| compound | symmetry | theory | result |
|---|---|---|---|
| AlGaLaSb3 | P3m1 | PET-MAD-S 1.6 (machine-learned potential) | polycrystalline shear modulus in the Voigt-Reuss-Hill approximation 18.24 GPa; Hill-averaged Young's modulus 47.70 GPa; elastic stiffness constant C11 68.68 GPa; elastic stiffness constant C12 18.83 GPa; elastic stiffness constant C13 27.64 GPa; elastic stiffness constant C33 92.92 GPa |
| HfZr6RuN8 | P2/m | PET-OMat-S (machine-learned potential) | polycrystalline shear modulus in the Voigt-Reuss-Hill approximation 128.1 GPa; Hill-averaged Young's modulus 326.2 GPa; Poisson's ratio from the Hill-averaged bulk and shear moduli 0.274; longitudinal wave speed cL in a polycrystal 7.047 km/s; polycrystalline shear wave velocity 3.935 km/s; Debye temperature (elastic) 573.2 K |
| ordered In0.5Ga0.5S0.5Te0.5 | Pm | GGA-PBE | polycrystalline shear modulus in the Voigt-Reuss-Hill approximation 10.59 GPa; Hill-averaged Young's modulus 27.69 GPa; Poisson's ratio from the Hill-averaged bulk and shear moduli 0.307; longitudinal wave speed cL in a polycrystal 2.873 km/s; polycrystalline shear wave velocity 1.517 km/s |
| ordered SnCd0.5Zn0.5O2 | Pm | MACE-MPA-0 (machine-learned potential) | polycrystalline shear modulus in the Voigt-Reuss-Hill approximation 15.25 GPa; Hill-averaged Young's modulus 41.72 GPa; Poisson's ratio from the Hill-averaged bulk and shear moduli 0.368; longitudinal wave speed cL in a polycrystal 3.467 km/s; polycrystalline shear wave velocity 1.583 km/s; Debye temperature (elastic) 209.3 K |
| ordered In0.375Al0.625P | Cm | PET-OMat-S (machine-learned potential) | polycrystalline shear modulus in the Voigt-Reuss-Hill approximation 40.26 GPa; Hill-averaged Young's modulus 102.0 GPa |
| ordered MgS0.5Se0.5 | P3m1 | GGA-PBEsol | polycrystalline shear modulus in the Voigt-Reuss-Hill approximation 16.16 GPa; Hill-averaged Young's modulus 43.98 GPa; elastic stiffness constant C11 76.21 GPa; elastic stiffness constant C12 44.99 GPa; elastic stiffness constant C13 37.07 GPa |
| ZrMoS4 | P-6m2 | PBE+D3(BJ) | polycrystalline shear modulus in the Voigt-Reuss-Hill approximation 23.73 GPa; Hill-averaged Young's modulus 61.81 GPa; elastic stiffness constant C11 159.8 GPa; elastic stiffness constant C12 70.52 GPa; elastic stiffness constant C13 9.62 GPa; elastic stiffness constant C33 57.32 GPa |
| ordered In0.5Ga0.5S | R3m | PET-MAD-S 1.6+D3(BJ) (machine-learned potential) | polycrystalline shear modulus in the Voigt-Reuss-Hill approximation 20.27 GPa; Hill-averaged Young's modulus 51.22 GPa; elastic stiffness constant C11 96.89 GPa; elastic stiffness constant C12 31.24 GPa; elastic stiffness constant C13 13.14 GPa; elastic stiffness constant C33 45.34 GPa |
| CsCl-type GaRu | - | PET-OMAD-S (machine-learned potential) | polycrystalline shear modulus in the Voigt-Reuss-Hill approximation 89.58 GPa; Hill-averaged Young's modulus 234.8 GPa; elastic stiffness constant C11 296.9 GPa; elastic stiffness constant C12 161.2 GPa; elastic stiffness constant C44 107.9 GPa; Poisson's ratio from the Hill-averaged bulk and shear moduli 0.310 |
| ordered HgS0.5Se0.5 | P-4m2 | r2SCAN+D3(BJ) | polycrystalline shear modulus in the Voigt-Reuss-Hill approximation 11.69 GPa; Hill-averaged Young's modulus 32.81 GPa; elastic stiffness constant C11 80.51 GPa; elastic stiffness constant C12 37.70 GPa; elastic stiffness constant C13 52.23 GPa; elastic stiffness constant C33 66.26 GPa |
| TaLi3Se2Te2 | F-43m | MACE-MPA-0 (machine-learned potential) | polycrystalline shear modulus in the Voigt-Reuss-Hill approximation 6.87 GPa; Hill-averaged Young's modulus 17.83 GPa; maximum phonon frequency at Γ (simulation cell) 374.0 1/cm; total energy with respect to the Cmm2-ordered phase 1.354 meV atom⁻¹ |
| CuInBr3 | P21/c | PET-OMat-S (machine-learned potential) | polycrystalline shear modulus in the Voigt-Reuss-Hill approximation 4.46 GPa; Hill-averaged Young's modulus 11.45 GPa; Poisson's ratio from the Hill-averaged bulk and shear moduli 0.284; longitudinal wave speed cL in a polycrystal 1.779 km/s; polycrystalline shear wave velocity 0.977 km/s; Debye temperature (elastic) 104.7 K |